Computed values

crystal; space group; method; result
C13H16O3; P21; r2SCAN+rVV10; "mean Bader charge (C) 0.23 e; mean Bader charge (H) 0.04 e; mean Bader charge (O) -1.18 e"
LaPdAgSn2; P4/nmm; DFT-r2SCAN; "mean Bader charge (La) 1.57 e; mean Bader charge (Pd) -1.04 e; mean Bader charge (Ag) -0.46 e; mean Bader charge (Sn) -0.04 e"
Sr3CdIrO6; R-3c; DFT-r2SCAN; "mean Bader charge (Sr) 1.59 e; mean Bader charge (Cd) 1.17 e; mean Bader charge (Ir) 1.61 e; mean Bader charge (O) -1.26 e"
Y2Ir4GeSi3; P-4m2; DFT-r2SCAN; "mean Bader charge (Y) 1.83 e; mean Bader charge (Ir) -1.81 e; mean Bader charge (Ge) 0.35 e; mean Bader charge (Si) 1.08 e"
LaCo2Al5; Immm; DFT-r2SCAN; "mean Bader charge (La) 1.44 e; mean Bader charge (Co) -3.80 e; mean Bader charge (Al) 1.23 e"
Y15Si9C; P63mc; DFT-r2SCAN; "mean Bader charge (Y) 1.53 e; mean Bader charge (Si) -2.23 e; mean Bader charge (C) -2.43 e"
Ir2SnGe; Pmmn; DFT-r2SCAN; "mean Bader charge (Ir) -0.77 e; mean Bader charge (Sn) 0.92 e; mean Bader charge (Ge) 0.63 e"
YTi(PO4)2; C2; r2SCAN+U; "mean Bader charge (Y) 2.37 e; mean Bader charge (Ti) 2.14 e; mean Bader charge (P) 3.89 e; mean Bader charge (O) -1.54 e"
cubic perovskite sodium tantalate; -; DFT-r2SCAN; "mean Bader charge (Na) 0.91 e; mean Bader charge (Ta) 3.06 e; mean Bader charge (O) -1.32 e"
Rb2TlBaBr5; Cmc21; r2SCAN+rVV10; "mean Bader charge (Rb) 0.86 e; mean Bader charge (Tl) 0.63 e; mean Bader charge (Ba) 1.55 e; mean Bader charge (Br) -0.78 e"
Sr6PdAg2; P21/c; DFT-r2SCAN; "mean Bader charge (Sr) 1.04 e; mean Bader charge (Pd) -2.12 e; mean Bader charge (Ag) -2.05 e"
LuTiO3; Cc; r2SCAN+U; "mean Bader charge (Lu) 2.21 e; mean Bader charge (Ti) 1.94 e; mean Bader charge (O) -1.38 e"
In4Br7; C2/c; r2SCAN+rVV10; "mean Bader charge (In) 1.03 e; mean Bader charge (Br) -0.59 e"
sodium hexafluoroplumbate; P42/mnm; DFT-r2SCAN; "mean Bader charge (Na) 0.91 e; mean Bader charge (Pb) 2.51 e; mean Bader charge (F) -0.72 e"
V5Mo4Ni; P4/mmm; DFT-r2SCAN; "mean Bader charge (V) 0.71 e; mean Bader charge (Mo) -0.64 e; mean Bader charge (Ni) -0.97 e"
La8CoZn2; C2/m; DFT-r2SCAN; "mean Bader charge (La) 0.62 e; mean Bader charge (Co) -1.76 e; mean Bader charge (Zn) -1.59 e"